DFT results

We ran DFT-HSE06 on K2Li4Ac2BiSb3 (Cm) (on the lattice of Rb2Li4Ac2BiSb3) and found that its nearest-neighbor distance averaged over all atoms is 3.060 Å and its average of the 12 shortest interatomic distances from the K site is 3.814 Å.
When Hf2SnTe6 (C2/m) (fixed Hf2VTe6 cell) is calculated with rVV10, the density of states within about 0.2 eV of the Fermi energy is 0.403 states/eV per atom, the shear modulus (VRH average) is 15.05 GPa, the E_VRH is 39.84 GPa and the ν_VRH is 0.324.
When Zr3CrAl2C2 (P3m1) is calculated with DFT-PBEsol, the magnetic moment is 0.14 Bohr magnetons per atom.
We ran DFT-r2SCAN on Tl2SrZn2S4 (C2/m) and found that its volume per atom is 25.5 Å³/atom.
We ran DFT-r2SCAN on Rb4Al5In (Imm2) (ε_biax = +2% in the (001) plane) and found that its first-shell In bond distance (max.) is 2.906 Å and its out-of-plane strain ε_⊥ for the (001) orientation is -0.336 %.
When NaKIn2O2 (Cm) is calculated with LAK (remark: doubtful: it includes the strain energy of another functional's geometry), the formation energy per atom is -1.32 eV atom⁻¹.
We ran HSE06+D3(BJ) on C6H14P4O4Te2 (P-1) (-1.2% biaxial strain in the (001) plane) and found that its CBM effective mass is 0.79 m0.
We ran DFT-HSE06 on EuSrTi2O6 (I-42m) and found that its magnetic moment is 0.70 Bohr magnetons per atom.
We ran DFT-PBEsol on Ni3As2O8 (P-1) and found that its softest optical mode frequency at q = 0 (negative if unstable) is 106.1 1/cm.
We ran BEEF-vdW on RuAgCo2Al4 (I4/mmm) (remark: without LO-TO splitting) and found that its highest-frequency Γ mode without LO–TO splitting is 360 1/cm.
We ran DFT-HSE06 on Os6BSi2 (P-62m) (fixed Fe6BSi2 cell) and found that its density of states within about 0.2 eV of the Fermi energy is 0.489 states/eV per atom.
When Pt3AuZn4 (P4/mmm) (+1.5% uniaxial strain along [100], other dimensions held) is calculated with DFT-r2SCAN, the nearest-neighbor distance averaged over all atoms is 2.679 Å, the shortest Zn nearest-neighbour distance is 2.653 Å and the first-shell Zn bond distance (max.) is 2.915 Å.
When Fe3Co2Mn (P-3m1) is calculated with MACE-MPA-0 (machine-learned potential), the shear modulus (VRH average) is 85.81 GPa, the E_VRH is 219.8 GPa, the elastic modulus C11 is 320.1 GPa, the elastic modulus C12 is 107.9 GPa, the elastic modulus C13 is 72.78 GPa and the elastic modulus C33 is 356.6 GPa.
We ran DFT-PBEsol on Cs2NaNbOF5 (I4mm) and found that its formation energy per atom is -2.81 eV atom⁻¹.
When Ti2Pt2InSb (I-42d) (+2.4% biaxial strain parallel to (001), zero out-of-plane strain) is calculated with DFT-HSE06, the theoretical band gap E_g is 1.18 eV.
When BaAu2HfSe4 (I222) is calculated with DFT-HSE06, the formation energy per atom is -1.14 eV atom⁻¹.